Computed values

At the HSE level, tetragonal Al4Ba3F4O16Sr9 (space group #89) shows an optical permittivity ε_opt of 3.17, a RI of 1.78, an optical birefringence of 0.016, a sub-bandgap reflectance of 0.079 and an α_el of 52.9 Å³ per formula unit.

According to r²SCAN and r²SCAN+rVV10, Cs3Zr2I9 (space group P63/mmc) has an optical permittivity ε_opt of 4.77, an ε_ion of 3.61, a RI of 2.18, an optical birefringence of 0.094, a sub-bandgap reflectance of 0.138 and an α_el of 78.7 Å³ per formula unit.

According to r²SCAN, Rb2SrCr2O8 (space group R-3m) (remark: has imaginary modes) has an optical permittivity ε_opt of 3.04, a RI of 1.74, an optical birefringence of 0.065, a sub-bandgap reflectance of 0.073, an α_el of 20.0 Å³ per formula unit and a highest polar longitudinal optical phonon frequency of 1017 1/cm.

According to HSE, anti-Ruddlesden-Popper OSb2Sr4 (space group #139) has an optical permittivity ε_opt of 7.03, a RI of 2.65, an optical birefringence of 0.088, a sub-bandgap reflectance of 0.204 and an α_el of 33.7 Å³ per formula unit.

According to r²SCAN+U and HSE06, monoclinic BNiO5Sb (space group #15) (remark: has imaginary modes) has an optical permittivity ε_opt of 3.75, a RI of 1.94, an optical birefringence of 0.110, a sub-bandgap reflectance of 0.102, an α_el of 9.11 Å³ per formula unit and a highest polar longitudinal optical phonon frequency of 1036 1/cm.

At the HSE level, triclinic F6MnNb (space group #2) shows an optical permittivity ε_opt of 2.28, a RI of 1.51, an optical birefringence of 0.024, a sub-bandgap reflectance of 0.041 and an α_el of 8.47 Å³ per formula unit.

According to r²SCAN, orthorhombic BaCINO (space group #62) has an optical permittivity ε_opt of 3.28, an ε_ion of 4.21, a RI of 1.81, an optical birefringence of 0.119, a sub-bandgap reflectance of 0.083 and an α_el of 12.3 Å³ per formula unit.

According to r²SCAN, YBO3 (space group Cmcm) has an optical permittivity ε_opt of 3.34, an ε_ion of 8.12, a RI of 1.83, an optical birefringence of 0.017, a sub-bandgap reflectance of 0.086 and an α_el of 5.71 Å³ per formula unit.

According to r²SCAN, cubic Cs2H6Pt (space group #225) has an optical permittivity ε_opt of 2.64, an ε_ion of 2.72, a RI of 1.62, an optical birefringence of 0.000, a sub-bandgap reflectance of 0.057 and an α_el of 15.2 Å³ per formula unit.

According to r²SCAN, rhombohedral AsF6In (space group #148) has an optical permittivity ε_opt of 2.57, a RI of 1.60, an optical birefringence of 0.015, a sub-bandgap reflectance of 0.054, an α_el of 9.92 Å³ per formula unit and a highest polar longitudinal optical phonon frequency of 714 1/cm.

According to r²SCAN, La2Zn2O5 (space group Pnma) has an optical permittivity ε_opt of 4.43, an ε_ion of 20.0, a RI of 2.11, an optical birefringence of 0.030, a sub-bandgap reflectance of 0.127 and an α_el of 15.9 Å³ per formula unit.

According to HSE, monoclinic HfO7Si2Sn (space group #5) has an optical permittivity ε_opt of 3.66, a RI of 1.91, an optical birefringence of 0.100, a sub-bandgap reflectance of 0.098 and an α_el of 15.6 Å³ per formula unit.

At the r²SCAN level, monoclinic Ba2CaO6W (space group #12) shows an optical permittivity ε_opt of 4.17, an ε_ion of 22.0, a RI of 2.04, an optical birefringence of 0.008, a sub-bandgap reflectance of 0.117 and an α_el of 18.2 Å³ per formula unit.

According to r²SCAN+U and HSE06, trigonal B2Mn4O25S6 (space group #147) has an optical permittivity ε_opt of 2.59, an ε_ion of 3.91, a RI of 1.61, an optical birefringence of 0.002, a sub-bandgap reflectance of 0.055 and an α_el of 36.9 Å³ per formula unit.

At the HSE level, orthorhombic Cl7Mo2O2Tl (space group #59) shows an optical permittivity ε_opt of 3.51, a RI of 1.87, an optical birefringence of 0.065, a sub-bandgap reflectance of 0.093 and an α_el of 31.5 Å³ per formula unit.

At the r²SCAN and r²SCAN+rVV10 level, tetragonal Ca4SSe3 (space group #123) shows an optical permittivity ε_opt of 4.99, an ε_ion of 5.96, a RI of 2.23, an optical birefringence of 0.002, a sub-bandgap reflectance of 0.145 and an α_el of 27.3 Å³ per formula unit.

According to HSE, orthorhombic Cu2F8Zr (space group #23) has an optical permittivity ε_opt of 2.41, a RI of 1.55, an optical birefringence of 0.065, a sub-bandgap reflectance of 0.047 and an α_el of 10.6 Å³ per formula unit.

At the r²SCAN and HSE06 level, monoclinic GdKO3Pd (space group #12) shows an optical permittivity ε_opt of 4.42, an ε_ion of 8.67, a RI of 2.10, an optical birefringence of 0.347, a sub-bandgap reflectance of 0.126 and an α_el of 11.5 Å³ per formula unit.

According to HSE, tetragonal AgCdCuSe4Si (space group #82) has an optical permittivity ε_opt of 6.93, a RI of 2.63, an optical birefringence of 0.009, a sub-bandgap reflectance of 0.202 and an α_el of 30.4 Å³ per formula unit.

Experiment gives BeTe (F-43m) a refractive index of 2.65 (at 589 nm). Experiment gives BeTe (zinc blende, F-43m) an electronic permittivity of 7 (298 K, infrared reflection). At the r²SCAN level, wurtzite BeTe (space group #186) shows an optical permittivity ε_opt of 6.83, an ε_ion of 1.21, a RI of 2.61, an optical birefringence of 0.034, a sub-bandgap reflectance of 0.199 and an α_el of 7.14 Å³ per formula unit.

When NbO2 (low-temperature phase (distorted rutile), I41/a) is measured, the electronic permittivity is 7.2 (in the basal plane, 298 K, IR reflectance oscillator fit). At the HSE level, monoclinic NbO2 (space group #14) shows an optical permittivity ε_opt of 8.16, a RI of 2.86, an optical birefringence of 0.561, a sub-bandgap reflectance of 0.232 and an α_el of 6.10 Å³ per formula unit.

According to HSE, hexagonal MgSe2Zr (space group #194) has an optical permittivity ε_opt of 14.0, a RI of 3.74, an optical birefringence of 1.077, a sub-bandgap reflectance of 0.334 and an α_el of 15.7 Å³ per formula unit.

According to r²SCAN and HSE06, trigonal GeIrMgO6 (space group #163) has an optical permittivity ε_opt of 7.06, an ε_ion of 11.2, a RI of 2.66, an optical birefringence of 0.626, a sub-bandgap reflectance of 0.205 and an α_el of 15.3 Å³ per formula unit.

At the HSE level, BiMnO3 (space group Pnma) shows an optical permittivity ε_opt of 7.07, a RI of 2.66, an optical birefringence of 0.141, a sub-bandgap reflectance of 0.206 and an α_el of 9.67 Å³ per formula unit.